Calculated properties

aqueous cleavage of the Si-C bond of SiF3-C≡CH (a cluster model of a low-k film, as made or after a plasma) by OH⁻, explicit solvation by 3 further H2O, 1 mol dm⁻³ etchant, associative mechanism as an alternative to the lowest route found by DLPNO-CCSD(T)/CBS//B3LYP-D4 plus ωB97M-V/SMD solvation (remark: this method missed its lab check; rough, as a constrained structure stands in for a saddle) => maximum Gibbs energy rise from the reactants or any minimum to a later transition state at 25 °C 86.0 kJ mol⁻¹
aqueous cleavage of the Si-C bond of Si(OH)F2-CH2SiH3 (a cluster model of SiC or SiCO) by water (helped by ethylenediamine), explicit solvation by 3 further H2O, 1 mol dm⁻³ etchant, associative mechanism as an alternative to the lowest route found by r²SCAN-D4/SMD//B3LYP-D4 (remark: this method missed its lab check) => maximum Gibbs energy rise from the reactants or any minimum to a later transition state at 25 °C 121.5 kJ mol⁻¹
the aqueous cleavage of the Si-P bond of SiH2(OH)-PH2 (a cluster model of phosphorus-doped silicon) by HF with H3O⁺, 3 further explicit waters, etchant at 1 mol/L, its parts already together, associative path by r²SCAN-D4/SMD//B3LYP-D4 (remark: this method missed its lab check) => maximum Gibbs energy rise from the reactants or any minimum to a later transition state at 25 °C 50.5 kJ mol⁻¹, log10 of the Eyring rate constant per bond (s⁻¹) at 25 °C and 1 M preassociated etchant 3.9
the aqueous cleavage of the Ti-N bond of TiF3-NH2 (a cluster model of the oxidised surface of a nitride of Ti) by acid hydrolysis with H3O⁺, 3 further explicit waters, etchant at 1 mol/L, hydrolysis by PBE0-D3(BJ)/SMD//B3LYP-D4 (remark: this method missed its lab check; the metal has fewer neighbors than in many solids, so may react far more easily than its film; the metal may hold too few waters; ωB97M-V's barriers on metals are below measured ones) => maximum Gibbs energy rise from the reactants or any minimum to a later transition state at 25 °C 70.9 kJ mol⁻¹, log₁₀(k_TST/s⁻¹) per bond (25 °C, [etchant] = 1 M) 0.4
the aqueous cleavage of the Mo-O bond of MoO2(OH)-OMoO2OH (a cluster model of MoO3) by F⁻, 2 further explicit waters, etchant at 1 mol/L, an alternative to the lowest path found, a path on which the metal first binds the new group by r²SCAN-D4/SMD//B3LYP-D4 (remark: this method missed its lab check; the metal has fewer neighbors than in many solids, so may react far more easily than its film; the metal may hold too few waters; ωB97M-V's barriers on metals are below measured ones; forms with a further bridge, which can be much lower, were left out) => maximum Gibbs energy rise from the reactants or any minimum to a later transition state at 25 °C 43.2 kJ mol⁻¹
aqueous-phase Si–N bond scission via acidic hydrolysis with H3O⁺ at the Si(NH2)2-NH site of a Si(NH2)2NH(SiH2NH)3 ring cluster representing silicon nitride, 3 additional H2O treated explicitly, etchant at 1 mol dm⁻³, associative route as a second alternative to the lowest found by PBE0-D3(BJ)/SMD//B3LYP-D4 (remark: this method missed its lab check; ωB97M-V's Si-N barriers are far below those from measured etch rates) => maximum Gibbs energy rise from the reactants or any minimum to a later transition state at 25 °C 61.7 kJ mol⁻¹
Si(OH)3-OH + OH⁻ in water (Si-O bond cleavage), microsolvated with 1 extra H2O, 1 mol·L⁻¹ etchant, associative (via adduct) by ωB97M-V/SMD//B3LYP-D4 (remark: this method missed its lab check; with so few waters the barrier may be far off) => maximum Gibbs energy rise from the reactants or any minimum to a later transition state at 25 °C 47.9 kJ mol⁻¹, log₁₀(k_TST/s⁻¹) per bond (25 °C, [etchant] = 1 M) 4.4, log_10 of the per-bond second-order Eyring rate constant (M⁻¹ s⁻¹) at 25 °C in the dilute limit 9.2
aqueous cleavage of the Si-O bond of Si-OH at a corner of the cage Si4O6, whose other corners bear H (a cluster model of SiO2) by HF, 3 added explicit waters, c(etchant) = 1 mol/L, along the associative path by r²SCAN-D4/SMD//B3LYP-D4 (remark: this method missed its lab check) => maximum Gibbs energy rise from the reactants or any minimum to a later transition state at 25 °C 39.7 kJ mol⁻¹, log₁₀(k_TST/s⁻¹) per bond (25 °C, [etchant] = 1 M) 5.8
cleavage of the Ga–As bond by HF in water for the Ga(OH)2(H2O)-AsH2 cluster model of GaAs, microsolvated by 6 extra waters, 1 mol/L etchant, metal binds the entering ligand first by ωB97M-V/SMD//B3LYP-D4 (remark: this method missed its lab check; the metal has fewer neighbors than in many solids, so may react far more easily than its film; the metal may hold too few waters; ωB97M-V's barriers on metals are below measured ones) => maximum Gibbs energy rise from the reactants or any minimum to a later transition state at 25 °C 74.5 kJ mol⁻¹, log₁₀(k_TST/s⁻¹) per bond (25 °C, [etchant] = 1 M) -0.3
the aqueous cleavage of the Al-As bond of Al(OH)2(H2O)-AsH2 (a cluster model of AlAs) by HCl, 3 further explicit waters, etchant at 1 mol/L, its parts already together, direct path with no adduct by ωB97M-V/C-PCM//B3LYP-D4 (remark: this method missed its lab check; the metal has fewer neighbors than in many solids, so may react far more easily than its film; the metal may hold too few waters; ωB97M-V's barriers on metals are below measured ones) => ΔG‡(25 °C, largest rise from reactants or any earlier minimum, incl. off-path) 65.7 kJ mol⁻¹, log10 of the Eyring rate constant per bond (s⁻¹) at 25 °C and 1 M preassociated etchant 1.3
wet-etch step in which aqueous HF2⁻ breaks the Si-O bond of the SiO2 cluster model Si(OH)3-OSi(OH)2F, 3 added explicit waters, c(etchant) = 1 mol/L, along the associative path by ωB97M-V/SMD//B3LYP-D4 (remark: this method missed its lab check) => maximum Gibbs energy rise from the reactants or any minimum to a later transition state at 25 °C 45.6 kJ mol⁻¹, log₁₀(k_TST/s⁻¹) per bond (25 °C, [etchant] = 1 M) 4.8, log_10 of the per-bond second-order Eyring rate constant (M⁻¹ s⁻¹) at 25 °C in the dilute limit 5.1
the aqueous cleavage of the Ge-Ge bond of GeH(GeH3)2-GeH3 (a cluster model of germanium) by HF with H3O⁺, 3 further explicit waters, etchant at 1 mol/L, its parts already together, dissociative path by LC-ωPBE-D3(BJ)/SMD//B3LYP-D4 (remark: this method missed its lab check; ωB97M-V's barriers for Ge and SiGe are far above those from measured etch rates) => maximum Gibbs energy rise from the reactants or any minimum to a later transition state at 25 °C 175.2 kJ mol⁻¹, log10 of the Eyring rate constant per bond (s⁻¹) at 25 °C and 1 M preassociated etchant -17.9